Relaxed structures from a DFT study of interstitial O at the coincidence interface of IrAl(110) with O-terminated α-quartz SiO2(0001)

They can include metastable forms and reference structures, such as a clean host or a free molecule. Learned potentials proposed many of the starting structures, and made any amorphous part.

A periodic cell (Al63Ir63O73Si30), relaxed in r2SCAN with the first 38 atoms held:
229
Lattice="0 8.4671 0 -14.9678 0 0 -0.5509 -0.9643 24.3807" pbc="T T T"
Al -13.237 5.798 0.03
Ir -11.654 3.869 0.143
Al -4.306 5.952 0.079
Ir -8.662 8.091 0.149
Ir -5.742 3.913 0.219
Ir -14.893 3.962 0.206
Ir -8.649 4.043 0.19
Ir -2.746 4.045 0.237
Ir -14.695 8.234 0.212
Ir -11.917 8.236 0.198
Ir -2.844 8.154 0.217
Ir -5.69 8.269 0.213
Si -12.215 1.579 21.498
Si -9.733 5.807 21.552
Si -14.733 5.739 21.717
Si -7.29 1.727 21.75
Si -2.18 1.705 21.793
Si -4.706 5.992 21.775
O -13.592 0.952 21.983
O -0.994 4.904 22.312
O -10.976 5.304 22.412
O -5.91 1.82 22.624
O -8.476 5.984 22.592
O -3.346 6.146 22.655
O -8.473 1.477 22.832
O -11.264 1.665 22.831
O -3.3 1.253 22.92
O -0.937 1.65 22.893
O -5.817 5.534 22.92
O -13.713 5.913 22.992
Al -14.182 0.908 23.604
Al -2.096 5.154 23.636
Al -4.886 0.878 23.799
Al -7.585 5.045 23.811
Al -10.874 5.057 24.145
Al -10.785 0.637 24.218
Al -1.925 0.715 24.338
Al -7.863 0.76 24.372
Al -13.237 3.763 2.09
Al -10.24 3.789 2.137
Al -10.267 8.013 2.077
Al -1.269 8.019 2.144
Ir -14.767 1.712 2.197
Ir -11.743 1.67 2.183
Ir -8.778 1.66 2.155
Ir -5.783 1.687 2.212
Ir -2.786 1.677 2.185
Al -7.266 3.801 2.174
Al -4.272 3.78 2.193
Al -1.298 3.814 2.224
Ir -14.744 5.906 2.184
Ir -11.762 5.899 2.158
Ir -8.782 5.913 2.186
Ir -5.786 5.913 2.196
Ir -2.772 5.937 2.235
Al -13.274 8.04 2.213
Al -7.264 8.007 2.17
Al -4.282 8.041 2.223
Al -13.251 1.686 4.249
Al -10.286 1.674 4.235
Al -1.286 1.688 4.243
Al -13.268 5.913 4.238
Al -10.261 5.914 4.242
Al -7.278 1.675 4.251
Al -4.278 1.684 4.262
Ir -14.746 3.794 4.302
Ir -11.765 3.799 4.278
Ir -8.773 3.775 4.285
Ir -5.785 3.8 4.303
Ir -2.788 3.804 4.303
Al -7.292 5.919 4.254
Al -4.286 5.925 4.262
Al -1.272 5.927 4.271
Ir -14.763 8.041 4.299
Ir -11.76 8.011 4.281
Ir -8.783 8.031 4.287
Ir -5.786 8.025 4.307
Ir -2.775 8.034 4.313
Ir -14.761 1.673 6.38
Ir -11.763 1.663 6.364
Ir -8.787 1.67 6.362
Ir -5.773 1.668 6.363
Ir -2.777 1.684 6.356
Al -13.273 3.794 6.422
Al -10.277 3.788 6.407
Al -7.264 3.797 6.422
Al -4.295 3.804 6.406
Al -1.271 3.799 6.416
Ir -14.761 5.92 6.375
Ir -11.773 5.91 6.361
Ir -8.77 5.898 6.368
Ir -5.789 5.922 6.376
Ir -2.782 5.913 6.368
Al -13.268 8.027 6.427
Al -10.276 8.025 6.415
Al -7.289 8.025 6.433
Al -4.271 8.029 6.434
Al -1.297 8.036 6.448
Al -7.261 1.697 8.429
Ir -11.757 3.79 8.44
Ir -2.796 3.82 8.424
Al -10.256 5.915 8.442
Al -13.256 1.705 8.489
Al -10.298 1.671 8.549
Al -4.229 1.687 8.482
Al -1.308 1.687 8.529
Ir -14.792 3.816 8.488
Ir -8.778 3.783 8.46
Ir -5.748 3.829 8.464
Al -13.314 5.893 8.524
Al -4.277 5.942 8.501
Al -1.301 5.941 8.535
Ir -14.749 8.032 8.498
Ir -11.78 8.009 8.496
Ir -8.781 8.046 8.495
Ir -5.801 8.035 8.491
Ir -2.792 8.045 8.486
Al -7.283 5.899 8.551
Ir -5.716 1.702 10.404
Ir -11.754 5.774 10.444
Ir -14.756 1.702 10.496
Ir -11.831 1.732 10.533
Ir -8.687 1.819 10.485
Ir -8.83 5.931 10.542
Ir -2.833 1.485 10.632
Ir -14.812 5.872 10.596
Ir -5.772 5.908 10.562
Ir -2.809 6.112 10.576
Al -10.249 3.776 10.711
Al -7.315 8.03 10.704
Ir -13.286 8.015 10.834
Ir -4.097 3.817 10.927
Ir -1.443 3.767 10.888
Al -7.142 3.732 11.095
Al -10.626 7.894 11.11
Al -13.358 3.741 11.162
Al -4.457 7.935 11.308
Al -1.053 -0.389 11.356
O -7.953 0.488 12.107
Al -4.551 1.839 12.588
Al -7.237 5.902 12.556
Al -12.946 6.048 12.563
Al -9.334 1.292 12.807
Al -2.121 5.174 12.817
Al -1.076 2.222 12.878
O -10.462 -0.065 12.973
O -7.458 4.169 13.014
O -13.158 4.255 12.984
O -4.892 0.044 13.06
O -1.101 0.294 13.119
O -2.225 3.671 13.831
O -6.841 6.84 13.913
O -14.752 2.45 14.017
O -9.256 2.461 14.024
O -2.051 6.491 13.959
O -12.235 6.696 13.987
O -4.503 2.456 14.184
Si -5.823 -0.477 14.346
Si -13.751 3.618 14.407
Si -8.292 3.691 14.369
Si -11.211 7.852 14.363
Si -1.371 7.845 14.484
O -6.667 0.767 14.932
Si -3.491 3.474 14.868
O -9.152 4.957 14.879
O -11.949 0.637 15.035
O -14.508 4.879 15.079
O -4.236 4.872 15.172
O -10.01 7.374 15.344
O -2.239 0.417 15.38
O -12.582 3.121 15.42
O -15.057 7.415 15.405
O -7.238 3.269 15.518
O -4.85 7.423 15.506
Si -6.86 1.822 16.14
Si -9.483 6.021 16.057
Si -12.062 1.777 16.168
O -2.815 2.895 16.209
Si -14.575 6.06 16.174
Si -4.48 6.047 16.256
Si -2.197 1.46 16.615
O -10.614 2.014 16.846
O -13.137 6.303 16.856
O -8.15 6.312 16.92
O -5.501 1.987 16.988
O -10.635 5.454 17.035
O -8.061 1.304 17.087
O -0.699 1.699 17.12
O -3.128 6.3 17.082
O -13.09 1.291 17.324
O -5.638 5.624 17.299
O -0.639 5.594 17.339
O -3.158 0.926 17.796
Si -9.472 1.462 17.851
Si -11.998 5.738 17.856
Si -7.084 5.748 17.992
Si -2.027 5.795 18.132
Si -14.46 1.452 18.155
Si -4.618 1.465 18.23
O -9.863 0.021 18.466
O -12.439 4.338 18.528
O -7.511 4.293 18.545
O -5.368 0.215 18.883
O -2.515 4.437 18.871
O -14.797 0.119 19.008
O -11.786 6.832 19.02
O -9.32 2.494 19.083
O -14.367 2.701 19.174
O -4.458 2.669 19.293
O -7.028 6.73 19.285
O -1.868 6.921 19.268
Si -10.795 -0.541 19.669
Si -8.431 3.668 19.721
Si -13.304 3.77 19.768
Si -6.229 -0.539 19.996
Si -0.914 -0.502 20.029
Si -3.505 3.779 19.959
O -11.602 0.688 20.303
O -9.389 4.784 20.347
O -14.099 4.994 20.443
O -1.897 0.632 20.649
O -4.479 4.879 20.638
O -7.236 0.478 20.722
O -12.377 3.067 20.878
O -7.487 3.089 20.909
O -9.94 7.25 20.85
O -2.614 3.081 21.12
O -5.186 7.368 21.112
O -15.154 7.22 21.247

A periodic cell (Al63Ir63O73Si30), relaxed in r2SCAN with the first 38 atoms held:
229
Lattice="0 8.4671 0 -14.9678 0 0 -0.5509 -0.9643 24.3807" pbc="T T T"
Al -13.237 5.798 0.03
Ir -11.654 3.869 0.143
Al -4.306 5.952 0.079
Ir -8.662 8.091 0.149
Ir -5.742 3.913 0.219
Ir -14.893 3.962 0.206
Ir -8.649 4.043 0.19
Ir -2.746 4.045 0.237
Ir -14.695 8.234 0.212
Ir -11.917 8.236 0.198
Ir -2.844 8.154 0.217
Ir -5.69 8.269 0.213
Si -12.215 1.579 21.498
Si -9.733 5.807 21.552
Si -14.733 5.739 21.717
Si -7.29 1.727 21.75
Si -2.18 1.705 21.793
Si -4.706 5.992 21.775
O -13.592 0.952 21.983
O -0.994 4.904 22.312
O -10.976 5.304 22.412
O -5.91 1.82 22.624
O -8.476 5.984 22.592
O -3.346 6.146 22.655
O -8.473 1.477 22.832
O -11.264 1.665 22.831
O -3.3 1.253 22.92
O -0.937 1.65 22.893
O -5.817 5.534 22.92
O -13.713 5.913 22.992
Al -14.182 0.908 23.604
Al -2.096 5.154 23.636
Al -4.886 0.878 23.799
Al -7.585 5.045 23.811
Al -10.874 5.057 24.145
Al -10.785 0.637 24.218
Al -1.925 0.715 24.338
Al -7.863 0.76 24.372
Al -13.24 3.765 2.092
Al -10.245 3.79 2.138
Al -10.271 8.015 2.075
Al -1.271 8.02 2.145
Ir -14.773 1.714 2.198
Ir -11.749 1.672 2.182
Ir -8.782 1.662 2.15
Ir -5.785 1.688 2.211
Ir -2.789 1.678 2.186
Al -7.269 3.801 2.174
Al -4.273 3.78 2.194
Al -1.301 3.814 2.227
Ir -14.749 5.906 2.186
Ir -11.767 5.903 2.156
Ir -8.787 5.915 2.181
Ir -5.789 5.912 2.194
Ir -2.774 5.937 2.235
Al -13.281 8.041 2.213
Al -7.266 8.008 2.167
Al -4.282 8.041 2.221
Al -13.262 1.692 4.247
Al -10.292 1.681 4.23
Al -7.282 1.678 4.246
Al -1.295 1.69 4.25
Al -13.274 5.916 4.24
Al -10.269 5.913 4.239
Al -7.298 5.917 4.249
Al -4.284 1.685 4.265
Ir -14.753 3.797 4.307
Ir -11.774 3.805 4.277
Ir -8.779 3.777 4.28
Ir -5.79 3.798 4.302
Ir -2.794 3.803 4.306
Al -4.291 5.923 4.259
Al -1.277 5.928 4.273
Ir -14.769 8.044 4.303
Ir -11.769 8.017 4.279
Ir -8.79 8.035 4.276
Ir -5.79 8.024 4.3
Ir -2.781 8.034 4.313
Ir -8.791 1.676 6.349
Ir -8.779 5.897 6.349
Ir -14.772 1.678 6.385
Ir -11.776 1.681 6.351
Ir -5.785 1.664 6.364
Ir -2.792 1.684 6.365
Al -13.276 3.8 6.439
Al -10.285 3.794 6.413
Al -7.278 3.794 6.428
Al -4.31 3.797 6.41
Al -1.28 3.8 6.419
Ir -14.771 5.925 6.379
Ir -11.782 5.912 6.368
Ir -5.794 5.914 6.37
Ir -2.793 5.909 6.366
Al -13.273 8.035 6.436
Al -10.299 8.025 6.394
Al -7.291 8.022 6.407
Al -4.275 8.029 6.427
Al -1.307 8.039 6.451
Ir -2.814 3.814 8.423
Al -10.259 5.925 8.446
Ir -8.793 8.02 8.42
Al -13.274 1.721 8.494
Al -10.293 1.678 8.484
Al -7.278 1.694 8.451
Al -4.27 1.673 8.519
Al -1.324 1.689 8.531
Ir -14.804 3.826 8.498
Ir -11.753 3.796 8.48
Ir -8.785 3.795 8.466
Ir -5.76 3.794 8.475
Al -13.308 5.91 8.512
Al -7.28 5.888 8.534
Al -4.29 5.934 8.502
Al -1.324 5.945 8.527
Ir -14.763 8.043 8.509
Ir -5.809 8.02 8.466
Ir -2.809 8.045 8.485
Ir -11.789 8.057 8.492
Ir -11.752 5.846 10.432
Ir -11.755 1.597 10.485
Ir -8.794 1.632 10.466
Ir -5.782 1.646 10.48
Ir -14.781 1.716 10.503
Ir -8.787 5.92 10.545
Al -7.332 -0.419 10.611
Ir -2.851 1.471 10.637
Ir -14.838 5.89 10.557
Ir -5.78 5.856 10.554
Ir -2.826 6.114 10.579
Ir -13.307 8.019 10.822
Al -10.282 3.848 10.858
Ir -4.118 3.803 10.907
Ir -1.47 3.769 10.881
Al -13.378 3.776 11.128
Al -7.26 3.606 11.162
Al -10.365 7.897 11.172
Al -4.518 7.905 11.322
Al -1.072 -0.384 11.361
O -11.135 2.849 12.142
Al -7.28 5.885 12.542
Al -4.569 1.8 12.601
Al -12.89 6.08 12.558
Al -9.857 1.718 12.692
Al -2.14 5.162 12.817
Al -1.08 2.226 12.885
O -10.395 0.007 12.993
O -7.45 4.151 13.031
O -13.262 4.328 12.954
O -4.851 0.002 13.093
O -1.113 0.294 13.126
O -2.218 3.655 13.832
O -6.876 6.887 13.853
O -14.735 2.443 14.001
O -2.042 6.478 13.954
O -12.147 6.711 13.97
O -9.145 2.384 14.094
O -4.491 2.439 14.183
Si -5.821 -0.495 14.356
Si -13.752 3.627 14.39
Si -8.251 3.658 14.407
Si -11.129 7.872 14.364
Si -1.366 7.831 14.486
O -6.63 0.768 14.939
Si -3.481 3.451 14.873
O -9.122 4.929 14.901
O -11.897 0.641 15.04
O -14.514 4.848 15.125
O -4.226 4.846 15.181
O -2.24 0.384 15.398
O -12.553 3.125 15.369
O -15.042 7.399 15.392
O -9.952 7.364 15.352
O -4.885 7.37 15.524
O -7.172 3.284 15.55
Si -6.836 1.817 16.148
Si -9.446 6.008 16.066
Si -12.038 1.795 16.154
O -2.802 2.872 16.211
Si -14.558 6.056 16.185
Si -4.469 6.012 16.275
Si -2.186 1.438 16.623
O -13.109 6.304 16.843
O -10.603 2.041 16.855
O -8.105 6.296 16.921
O -5.475 1.966 16.999
O -8.046 1.311 17.092
O -0.685 1.684 17.111
O -10.602 5.461 17.053
O -3.104 6.288 17.071
O -13.078 1.313 17.303
O -5.599 5.584 17.344
O -0.611 5.617 17.369
O -3.136 0.915 17.816
Si -9.462 1.468 17.849
Si -11.977 5.742 17.854
Si -7.058 5.731 18.009
Si -14.444 1.455 18.145
Si -2.012 5.802 18.141
Si -4.598 1.455 18.244
O -9.86 0.025 18.46
O -12.429 4.346 18.528
O -7.503 4.282 18.56
O -5.348 0.207 18.9
O -2.502 4.445 18.881
O -14.78 0.124 19.008
O -11.783 6.838 19.02
O -9.312 2.486 19.095
O -14.358 2.706 19.162
O -4.443 2.667 19.299
O -7.014 6.723 19.295
O -1.869 6.937 19.269
Si -10.788 -0.536 19.666
Si -8.431 3.665 19.729
Si -13.298 3.774 19.764
Si -6.224 -0.54 20.004
Si -0.902 -0.493 20.026
Si -3.497 3.783 19.962
O -11.597 0.689 20.305
O -9.392 4.781 20.349
O -14.097 4.993 20.445
O -1.886 0.641 20.645
O -4.477 4.883 20.636
O -7.235 0.481 20.719
O -9.935 7.251 20.848
O -12.377 3.067 20.877
O -7.487 3.094 20.921
O -2.612 3.086 21.129
O -5.187 7.374 21.128
O -15.151 7.221 21.245

A periodic cell (Al63Ir63O73Si30), relaxed in r2SCAN with the first 38 atoms held:
229
Lattice="0 8.4671 0 -14.9678 0 0 -0.5509 -0.9643 24.3807" pbc="T T T"
Al -13.237 5.798 0.03
Ir -11.654 3.869 0.143
Al -4.306 5.952 0.079
Ir -8.662 8.091 0.149
Ir -5.742 3.913 0.219
Ir -14.893 3.962 0.206
Ir -8.649 4.043 0.19
Ir -2.746 4.045 0.237
Ir -14.695 8.234 0.212
Ir -11.917 8.236 0.198
Ir -2.844 8.154 0.217
Ir -5.69 8.269 0.213
Si -12.215 1.579 21.498
Si -9.733 5.807 21.552
Si -14.733 5.739 21.717
Si -7.29 1.727 21.75
Si -2.18 1.705 21.793
Si -4.706 5.992 21.775
O -13.592 0.952 21.983
O -0.994 4.904 22.312
O -10.976 5.304 22.412
O -5.91 1.82 22.624
O -8.476 5.984 22.592
O -3.346 6.146 22.655
O -8.473 1.477 22.832
O -11.264 1.665 22.831
O -3.3 1.253 22.92
O -0.937 1.65 22.893
O -5.817 5.534 22.92
O -13.713 5.913 22.992
Al -14.182 0.908 23.604
Al -2.096 5.154 23.636
Al -4.886 0.878 23.799
Al -7.585 5.045 23.811
Al -10.874 5.057 24.145
Al -10.785 0.637 24.218
Al -1.925 0.715 24.338
Al -7.863 0.76 24.372
Al -13.231 3.763 2.089
Al -10.232 3.789 2.134
Al -10.26 8.014 2.075
Al -1.262 8.02 2.145
Ir -14.758 1.713 2.197
Ir -11.733 1.671 2.182
Ir -8.767 1.661 2.153
Ir -5.772 1.687 2.213
Ir -2.776 1.676 2.189
Al -7.256 3.8 2.173
Al -4.262 3.777 2.193
Al -1.292 3.812 2.225
Ir -14.736 5.906 2.185
Ir -11.753 5.901 2.154
Ir -8.77 5.915 2.181
Ir -5.773 5.912 2.198
Ir -2.761 5.937 2.235
Al -13.269 8.041 2.212
Al -7.253 8.007 2.166
Al -4.271 8.041 2.222
Al -13.238 1.688 4.246
Al -10.266 1.677 4.234
Al -1.273 1.689 4.249
Al -13.253 5.914 4.236
Al -10.243 5.914 4.235
Al -7.259 1.677 4.253
Al -4.262 1.684 4.269
Ir -14.73 3.794 4.301
Ir -11.749 3.8 4.271
Ir -8.755 3.777 4.278
Ir -5.766 3.797 4.303
Ir -2.773 3.802 4.305
Al -7.274 5.918 4.251
Al -4.266 5.921 4.263
Al -1.256 5.925 4.274
Ir -14.747 8.042 4.299
Ir -11.745 8.013 4.275
Ir -8.765 8.035 4.277
Ir -5.768 8.025 4.305
Ir -2.758 8.032 4.317
Ir -14.738 1.67 6.382
Ir -11.742 1.67 6.353
Ir -8.756 1.676 6.361
Ir -5.751 1.664 6.376
Ir -2.759 1.689 6.366
Al -13.25 3.795 6.413
Al -10.249 3.79 6.397
Al -7.235 3.79 6.412
Al -4.275 3.798 6.415
Al -1.247 3.798 6.412
Ir -14.734 5.923 6.375
Ir -11.746 5.908 6.353
Ir -8.746 5.901 6.352
Ir -5.764 5.915 6.375
Ir -2.758 5.904 6.371
Al -13.24 8.028 6.429
Al -10.259 8.027 6.39
Al -7.26 8.027 6.417
Al -4.248 8.027 6.424
Al -1.265 8.034 6.449
Ir -11.721 3.791 8.434
Ir -8.734 3.797 8.445
Ir -2.775 3.823 8.448
Al -10.224 5.919 8.448
Ir -8.763 8.038 8.436
Ir -2.767 8.054 8.45
Al -13.219 1.708 8.492
Al -10.267 1.675 8.517
Al -7.231 1.694 8.493
Al -4.236 1.676 8.539
Al -1.269 1.685 8.538
Ir -14.76 3.811 8.477
Ir -5.727 3.798 8.482
Al -13.264 5.895 8.514
Al -7.247 5.899 8.536
Al -4.25 5.946 8.51
Al -1.269 5.952 8.539
Ir -14.696 8.033 8.515
Ir -11.735 8.027 8.482
Ir -5.775 8.021 8.475
Ir -5.699 1.637 10.537
Ir -14.704 1.721 10.507
Ir -8.764 1.674 10.508
Ir -11.716 5.803 10.451
Ir -8.759 5.949 10.537
Al -7.302 -0.399 10.622
Ir -2.738 1.334 10.576
Ir -11.727 1.734 10.574
Al -10.198 3.82 10.639
Ir -14.732 5.826 10.577
Ir -5.768 5.834 10.566
Ir -2.779 6.153 10.586
Ir -4.059 3.784 10.811
Ir -1.436 3.784 10.842
Ir -13.194 8.031 10.835
Al -7.193 3.599 11.199
Al -13.277 3.71 11.22
Al -10.41 7.885 11.168
Al -4.568 7.868 11.402
Al -0.819 7.991 11.39
Al -9.998 1.659 12.597
Al -7.231 5.883 12.562
Al -12.895 6.046 12.58
O -2.734 1.555 12.678
Al -4.471 1.776 12.779
Al -1.026 1.994 12.837
Al -2.161 5.325 12.841
O -10.374 -0.05 13.028
O -7.539 4.159 13.022
O -13.169 4.266 13.023
O -0.67 0.124 13.136
O -4.901 -0.01 13.161
O -2.507 3.987 13.847
O -9.529 2.612 13.931
O -6.883 6.847 13.915
O -2.089 6.631 13.981
O -12.191 6.724 13.992
O -14.909 2.56 14.058
O -4.781 2.656 14.211
Si -8.455 3.721 14.347
Si -5.89 -0.475 14.414
Si -13.838 3.665 14.432
Si -11.178 7.886 14.392
Si -1.281 -0.569 14.509
O -6.766 0.787 14.899
Si -3.695 3.634 14.865
O -9.207 5.055 14.859
O -11.962 0.693 14.986
O -14.543 4.96 15.086
O -2.15 0.576 15.267
O -4.496 4.97 15.287
O -12.682 3.133 15.442
O -7.46 3.239 15.518
O -10.05 7.432 15.459
O -15.094 7.448 15.57
O -4.982 7.515 15.662
Si -6.98 1.821 16.122
O -2.943 2.978 16.146
Si -9.496 6.056 16.1
Si -12.14 1.784 16.165
Si -14.595 6.068 16.256
Si -4.551 6.136 16.379
Si -2.262 1.574 16.537
O -10.715 2.017 16.892
O -13.135 6.281 16.899
O -8.136 6.311 16.935
O -5.639 2.016 16.999
O -8.158 1.255 17.07
O -10.62 5.448 17.089
O -3.113 6.333 17.07
O -0.807 1.845 17.163
O -13.204 1.261 17.269
O -0.641 5.556 17.417
O -5.617 5.722 17.517
O -3.251 0.943 17.657
Si -9.547 1.446 17.858
Si -11.998 5.71 17.893
Si -14.55 1.467 18.135
Si -7.122 5.768 18.068
Si -2.061 5.778 18.149
Si -4.692 1.457 18.178
O -9.924 -0.003 18.464
O -12.449 4.299 18.533
O -7.546 4.29 18.56
O -5.403 0.179 18.843
O -2.589 4.414 18.844
O -14.904 0.107 18.941
O -9.346 2.471 19.093
O -11.808 6.783 19.082
O -14.367 2.659 19.211
O -4.493 2.622 19.29
O -1.925 6.875 19.321
O -7.133 6.738 19.371
Si -10.821 -0.562 19.688
Si -8.463 3.652 19.727
Si -13.313 3.747 19.78
Si -3.551 3.747 19.949
Si -6.245 -0.545 19.995
Si -0.953 -0.523 20.022
O -11.62 0.678 20.307
O -9.417 4.773 20.351
O -14.103 4.974 20.453
O -7.227 0.491 20.723
O -1.917 0.613 20.664
O -4.503 4.849 20.66
O -12.369 3.069 20.892
O -7.511 3.09 20.918
O -9.941 7.257 20.867
O -2.626 3.069 21.103
O -5.181 7.362 21.095
O -15.139 7.219 21.223

A periodic cell (Al63Ir63O73Si30), relaxed in r2SCAN with the first 38 atoms held:
229
Lattice="0 8.4671 0 -14.9678 0 0 -0.5509 -0.9643 24.3807" pbc="T T T"
Al -13.237 5.798 0.03
Ir -11.654 3.869 0.143
Al -4.306 5.952 0.079
Ir -8.662 8.091 0.149
Ir -5.742 3.913 0.219
Ir -14.893 3.962 0.206
Ir -8.649 4.043 0.19
Ir -2.746 4.045 0.237
Ir -14.695 8.234 0.212
Ir -11.917 8.236 0.198
Ir -2.844 8.154 0.217
Ir -5.69 8.269 0.213
Si -12.215 1.579 21.498
Si -9.733 5.807 21.552
Si -14.733 5.739 21.717
Si -7.29 1.727 21.75
Si -2.18 1.705 21.793
Si -4.706 5.992 21.775
O -13.592 0.952 21.983
O -0.994 4.904 22.312
O -10.976 5.304 22.412
O -5.91 1.82 22.624
O -8.476 5.984 22.592
O -3.346 6.146 22.655
O -8.473 1.477 22.832
O -11.264 1.665 22.831
O -3.3 1.253 22.92
O -0.937 1.65 22.893
O -5.817 5.534 22.92
O -13.713 5.913 22.992
Al -14.182 0.908 23.604
Al -2.096 5.154 23.636
Al -4.886 0.878 23.799
Al -7.585 5.045 23.811
Al -10.874 5.057 24.145
Al -10.785 0.637 24.218
Al -1.925 0.715 24.338
Al -7.863 0.76 24.372
Al -13.237 3.758 2.089
Al -10.238 3.785 2.135
Al -10.265 8.01 2.074
Al -1.267 8.015 2.146
Ir -14.766 1.708 2.202
Ir -11.741 1.666 2.183
Ir -8.774 1.658 2.153
Ir -5.777 1.683 2.214
Ir -2.781 1.673 2.191
Al -7.262 3.796 2.172
Al -4.267 3.773 2.192
Al -1.296 3.807 2.226
Ir -14.742 5.901 2.187
Ir -11.76 5.896 2.156
Ir -8.777 5.911 2.181
Ir -5.781 5.909 2.196
Ir -2.767 5.932 2.236
Al -13.276 8.036 2.213
Al -7.258 8.003 2.166
Al -4.276 8.037 2.223
Al -10.28 1.672 4.233
Al -13.264 5.907 4.236
Al -10.253 5.907 4.234
Al -13.251 1.681 4.252
Al -7.267 1.671 4.252
Al -4.271 1.676 4.274
Al -1.285 1.679 4.258
Ir -14.743 3.786 4.306
Ir -11.762 3.794 4.273
Ir -8.767 3.771 4.277
Ir -5.777 3.791 4.3
Ir -2.783 3.793 4.307
Al -7.286 5.913 4.251
Al -4.28 5.917 4.259
Al -1.267 5.92 4.272
Ir -14.758 8.035 4.305
Ir -11.757 8.007 4.276
Ir -8.776 8.03 4.274
Ir -5.778 8.019 4.305
Ir -2.769 8.028 4.317
Ir -14.758 1.662 6.397
Ir -11.758 1.666 6.359
Ir -8.773 1.671 6.354
Ir -5.766 1.655 6.376
Ir -2.775 1.674 6.384
Al -13.268 3.784 6.423
Al -10.268 3.785 6.399
Al -7.251 3.785 6.41
Al -4.3 3.788 6.406
Al -1.259 3.785 6.417
Ir -14.751 5.911 6.375
Ir -11.764 5.897 6.354
Ir -8.765 5.892 6.353
Ir -5.778 5.907 6.372
Ir -2.776 5.902 6.36
Al -13.259 8.023 6.428
Al -10.269 8.017 6.381
Al -7.275 8.017 6.413
Al -4.257 8.022 6.434
Al -1.294 8.03 6.461
Ir -8.757 3.793 8.443
Ir -2.807 3.828 8.399
Ir -8.78 8.025 8.43
Al -13.255 1.706 8.511
Al -10.277 1.671 8.511
Al -7.266 1.684 8.466
Ir -14.783 3.814 8.498
Ir -11.741 3.782 8.451
Ir -5.747 3.788 8.479
Al -13.252 5.896 8.505
Al -10.258 5.911 8.466
Al -7.263 5.891 8.535
Al -4.278 5.932 8.508
Al -1.313 5.946 8.505
Ir -14.716 8.019 8.512
Ir -11.738 8.033 8.457
Ir -5.79 8.01 8.474
Ir -2.795 8.029 8.502
Al -4.238 1.673 8.556
Al -1.287 1.674 8.569
Ir -5.776 1.617 10.496
Ir -8.781 1.666 10.5
Ir -14.794 5.752 10.477
Ir -11.757 5.821 10.482
Ir -8.777 5.933 10.538
Ir -14.72 1.688 10.557
Ir -11.733 1.717 10.57
Al -10.217 3.821 10.645
Ir -5.77 5.826 10.561
Ir -2.771 6.045 10.588
Al -7.317 8.043 10.618
Ir -2.807 1.376 10.677
Ir -4.078 3.739 10.829
Ir -13.219 8.024 10.779
Ir -1.487 3.7 10.865
Al -7.221 3.609 11.169
Al -13.229 3.713 11.216
Al -10.396 7.886 11.157
Al -4.478 7.844 11.354
Al -0.746 7.962 11.634
Al -7.261 5.887 12.549
Al -9.985 1.649 12.597
Al -4.531 1.758 12.596
O -15.081 6.341 12.63
Al -13.224 6.168 12.662
Al -1.028 2.256 12.913
Al -1.736 5.411 12.92
O -10.388 -0.058 13.009
O -7.509 4.154 13.023
O -13.168 4.318 12.998
O -4.83 -0.009 13.115
O -1.095 0.369 13.235
O -2.106 3.856 13.809
O -9.473 2.569 13.94
O -6.876 6.895 13.863
O -12.276 6.781 13.97
O -14.717 2.497 14.057
O -4.345 2.519 14.103
O -2.263 6.636 14.085
Si -8.418 3.699 14.344
Si -5.829 -0.477 14.364
Si -13.728 3.677 14.436
Si -11.207 7.887 14.366
Si -1.455 -0.548 14.594
Si -3.405 3.602 14.797
O -6.64 0.82 14.877
O -9.191 5.017 14.862
O -11.927 0.722 14.983
O -14.505 4.928 15.111
O -4.28 4.913 15.133
O -2.294 0.532 15.449
O -12.556 3.186 15.446
O -10.071 7.397 15.412
O -7.393 3.231 15.501
O -15.149 7.443 15.511
O -4.938 7.435 15.585
Si -6.911 1.818 16.119
Si -9.51 6.038 16.079
Si -12.06 1.813 16.164
O -2.773 3.04 16.174
Si -14.605 6.087 16.231
Si -4.502 6.043 16.265
Si -2.212 1.606 16.645
O -10.621 2.021 16.869
O -13.156 6.33 16.893
O -8.157 6.307 16.922
O -5.559 2.03 16.977
O -8.08 1.238 17.071
O -0.708 1.8 17.147
O -10.645 5.448 17.064
O -3.142 6.293 17.083
O -13.111 1.3 17.29
O -5.643 5.58 17.313
O -0.651 5.567 17.389
O -3.179 1.086 17.825
Si -9.478 1.438 17.854
Si -12.013 5.736 17.875
Si -7.091 5.74 17.995
Si -14.468 1.459 18.15
Si -2.057 5.779 18.147
Si -4.678 1.518 18.228
O -9.885 0 18.465
O -12.46 4.328 18.526
O -7.53 4.289 18.549
O -5.374 0.222 18.859
O -2.558 4.417 18.869
O -14.838 0.103 18.958
O -9.3 2.464 19.089
O -11.799 6.811 19.057
O -14.342 2.66 19.22
O -4.561 2.698 19.324
O -7.024 6.731 19.282
O -1.906 6.908 19.285
Si -10.805 -0.55 19.68
Si -8.44 3.66 19.726
Si -13.298 3.759 19.783
Si -6.222 -0.536 19.985
Si -0.928 -0.511 20.015
Si -3.546 3.769 19.963
O -11.608 0.685 20.303
O -9.403 4.775 20.349
O -14.099 4.979 20.454
O -4.495 4.882 20.645
O -7.226 0.483 20.717
O -1.891 0.63 20.653
O -12.354 3.073 20.89
O -7.495 3.094 20.92
O -9.936 7.254 20.858
O -2.639 3.068 21.11
O -5.18 7.37 21.104
O -15.145 7.216 21.223
